First-principles data

crystal; symmetry; functional; result
VCeF6; C2/m; r2SCAN+U; "mean Bader basin volume (Ce) 19.0 Å³; mean Bader basin volume (V) 7.8 Å³; mean Bader basin volume (F) 17.1 Å³"
PuNBr; P4/nmm; r2SCAN+rVV10; "mean Bader basin volume (Pu) 17.9 Å³; mean Bader basin volume (N) 11.5 Å³; mean Bader basin volume (Br) 30.8 Å³"
Mg2PSe; R3m; r²SCAN; "mean Bader basin volume (Mg) 6.0 Å³; mean Bader basin volume (P) 30.2 Å³; mean Bader basin volume (Se) 36.3 Å³"
ScSeS; P2_1; r²SCAN; "mean Bader basin volume (Sc) 10.6 Å³; mean Bader basin volume (Se) 26.9 Å³; mean Bader basin volume (S) 25.1 Å³"
RhCoRbCl6; C2; r2SCAN+U+rVV10; "mean Bader basin volume (Rb) 28.3 Å³; mean Bader basin volume (Co) 10.5 Å³; mean Bader basin volume (Rh) 13.2 Å³; mean Bader basin volume (Cl) 28.4 Å³"
HgGdRbS3; Cmcm; r2SCAN+rVV10; "mean Bader basin volume (Rb) 27.8 Å³; mean Bader basin volume (Gd) 16.6 Å³; mean Bader basin volume (Hg) 22.6 Å³; mean Bader basin volume (S) 31.5 Å³"
CuIrScSi2; I-4m2; r²SCAN; "mean Bader basin volume (Sc) 11.3 Å³; mean Bader basin volume (Ir) 23.3 Å³; mean Bader basin volume (Cu) 12.5 Å³; mean Bader basin volume (Si) 14.2 Å³"
ZnPtCoHf; F-43m; r²SCAN; "mean Bader basin volume (Hf) 12.4 Å³; mean Bader basin volume (Co) 13.9 Å³; mean Bader basin volume (Pt) 22.0 Å³; mean Bader basin volume (Zn) 12.2 Å³"
ZnPtCa; Pnma; r²SCAN; "mean Bader basin volume (Ca) 13.3 Å³; mean Bader basin volume (Pt) 29.6 Å³; mean Bader basin volume (Zn) 16.0 Å³"
hexacelsian (barium aluminosilicate); P-3; r²SCAN; "mean Bader basin volume (Ba) 25.6 Å³; mean Bader basin volume (Al) 3.5 Å³; mean Bader basin volume (Si) 2.8 Å³; mean Bader basin volume (O) 18.0 Å³"
RhFe5Ti6; Cmmm; r²SCAN; "mean Bader basin volume (Ti) 9.8 Å³; mean Bader basin volume (Fe) 16.3 Å³; mean Bader basin volume (Rh) 20.6 Å³"
C8H14Cl2Cu2N4S2; P21/c; r2SCAN+rVV10; "mean Bader basin volume (Cu) 13.6 Å³; mean Bader basin volume (C) 9.7 Å³; mean Bader basin volume (N) 14.9 Å³; mean Bader basin volume (H) 5.2 Å³; mean Bader basin volume (S) 27.1 Å³; mean Bader basin volume (Cl) 31.5 Å³"